DFT-r2SCAN run on C-type Sc2O3, H–vacancy defect pair (H_{i}–Vac_{Sc}), charge -2, C1 symmetry, local vibrational mode: the 3rd highest of 3, a bend or wag of H across its bond to O finished: ¹⁶O → ¹⁸O isotope shift of the harmonic frequency for an O atom 0.98 Å from the defect H atom = -3.2 cm-1
DFT-r2SCAN run on C-type Y2O3, O self-interstitial (O_{i}), charge +2, C1 symmetry, local vibrational mode: the 2nd highest of 2, an asymmetric O-O-O stretch (remark: its lab check passed, but had no case like this) finished: harmonic ¹⁶O → ¹⁸O isotope shift for the defect O atom = -15.6 cm-1
DFT-r2SCAN run on A-La2O3, Sr–Si defect pair (Sr_{La}–Si_{La}), charge 0, C1 but nearly Cs symmetry, local vibrational mode: the 4th highest of 4 (remark: its lab check passed, but had no case like this) finished: ²⁸Si→³⁰Si isotope shift of the harmonic frequency for the defect's Si atom = -6.8 cm-1
DFT-r2SCAN run on zinc-blende GaSb [F-43m, cubic], vacancy–Si defect pair (Vac_{Sb}–Si_{Sb}), charge 0, C1 symmetry, local vibrational mode: the 3rd highest of 3 finished: ²⁸Si→³⁰Si isotope shift of the harmonic frequency for the defect's Si atom = -8.1 cm-1
DFT-r2SCAN run on zinc-blende InP [F-43m, cubic], Si–N defect pair (Si_{In}–N_{P}), charge +1, C3v symmetry, local vibrational mode: the highest of 6, mainly a stretch of Si-N finished: ²⁸Si→³⁰Si isotope shift of the harmonic frequency for the defect's Si atom = -6.1 cm-1, ν_harm(¹⁵N) − ν_harm(¹⁴N) for isotopic substitution of the defect N = -14.8 cm-1
DFT-r2SCAN run on cubic GaAs, Si–O defect pair (Si_{As}–O_{As}), charge 0, Cs symmetry, local vibrational mode: the 3rd highest of 6 finished: harmonic ¹⁶O → ¹⁸O isotope shift for the defect O atom = -20.3 cm-1
DFT-r2SCAN run on cubic BAs [F-43m, cubic], H in an interstitial position (H_{i}), charge 0, C3v symmetry, local vibrational mode: the highest of 4, mainly a stretch of B-H (remark: rough, as the stretch pulls hard on its neighbours) finished: H→D isotope shift of the defect's harmonic vibrational frequency = -648.4 cm-1, harmonic isotopic frequency ratio ω_H/ω_D (D substituted for the H atom of the defect) = 1.380, vibrational isotope shift Δν in the harmonic approximation with one B lying 1.21 Å from the defect's H changed from ¹¹B to ¹⁰B = 5.4 cm-1
DFT-r2SCAN run on periclase (MgO), Ti–B defect pair (Ti_{Mg}–B_{Mg}), charge +1, C1 symmetry, local vibrational mode: the 2nd highest of 4 (remark: its lab check passed, but had no case like this) finished: Δω_harm (¹¹B→¹⁰B at defect B) = 40.9 cm-1
DFT-r2SCAN run on 4H-SiC, Mg dopant on a Si site (Mg_{Si}), 4H polytype, charge +1, C3v symmetry, local vibrational mode: the 3rd highest of 3, mostly of atoms other than the defect's Mg, in a phonon gap (remark: its lab check passed, but had no case like this) finished: harmonic wavenumber shift Δν̃ of the ²⁶Mg-labelled defect relative to the ²⁴Mg defect = -0.7 cm-1
DFT-r2SCAN run on wurtzite GaN [P6_3mc, hexagonal], Be–Mg defect pair (Be_{i}–Mg_{Ga}), charge +1, Cs symmetry, local vibrational mode: the 8th highest of 8, mostly of atoms other than the defect's Be, in a phonon gap (remark: its lab check passed, but had no case like this) finished: isotope shift of the harmonic wavenumber (²⁶Mg in place of ²⁴Mg at a Mg 2.26 Å from the defect's Be) = -2.2 cm-1
DFT-r2SCAN run on molybdenite (MoS2) [P6_3/mmc, hexagonal], vacancy–P defect pair (Vac_{Mo}–P_{S}), 2H polytype, at the measured lattice, charge -3, C1 but nearly Cs symmetry, local vibrational mode: the 2nd highest of 2, in a phonon gap (remark: its lab check passed, but had no case like this; the structure may be metastable in r2SCAN) finished: vibrational isotope shift Δν in the harmonic approximation with one S lying 2.08 Å from the defect's P changed from ³²S to ³⁴S = -1.9 cm-1
DFT-r2SCAN run on fluorite CaF2, H–vacancy defect pair (H_{i}–Vac_{Ca}), charge -1, C2v symmetry, local vibrational mode: the 2nd highest of 4, an asymmetric F-H-F stretch finished: H→D isotope shift of the defect's harmonic vibrational frequency = -347.1 cm-1, harmonic isotopic frequency ratio ω_H/ω_D (D substituted for the H atom of the defect) = 1.379
DFT-r2SCAN run on zircon-type ZrSiO4, H–Al defect pair (H_{i}–Al_{Si}), charge 0, C1 symmetry, local vibrational mode: the 3rd highest of 4, a bend or wag of H across its bond to O, in a phonon gap (remark: its lab check passed, but had no case like this) finished: ¹⁶O → ¹⁸O isotope shift of the harmonic frequency for an O atom 0.98 Å from the defect H atom = -4.8 cm-1
DFT-r2SCAN run on alpha-Al2O3, O–O defect pair (O_{i}–O_{i}), charge +2, C1 symmetry, local vibrational mode: the highest of 2, mainly a stretch of O-O (remark: its lab check passed, but had no case like this) finished: Δω_harm (¹⁶O → ¹⁸O at both defect O atoms) = -31.3 cm-1, isotopic shift in harmonic frequency on substituting ¹⁸O for ¹⁶O at a site 1.34 Å from the defect's O = -32.1 cm-1
DFT-r2SCAN run on 2H-WS2 [P63/mmc], C on S's site next to C on S's site, 2H polytype, at the measured lattice, charge 0, D3h symmetry, local vibrational mode: the 3rd highest of 5, shared by the defect's C and C, 2-fold degenerate finished: ¹²C→¹³C isotope shift of the harmonic frequency with both defect C atoms substituted = -26.4 cm-1
DFT-r2SCAN run on wurtzite AlN [P63mc], Zr on Al's site next to interstitial H, charge -1, Cs symmetry, local vibrational mode: the 3rd highest of 3 finished: H→D isotope shift of the defect's harmonic vibrational frequency = -321.4 cm-1, harmonic isotopic frequency ratio ω_H/ω_D (D substituted for the H atom of the defect) = 1.352
DFT-r2SCAN run on cubic AlAs, O–O defect pair (O_{As}–O_{As}), charge +2, C2v symmetry, local vibrational mode: the 6th highest of 10 found about its light atoms, in a phonon gap (remark: its lab check passed, but had no case like this; further local modes may be missing) finished: Δω_harm (¹⁶O → ¹⁸O at both defect O atoms) = -7.1 cm-1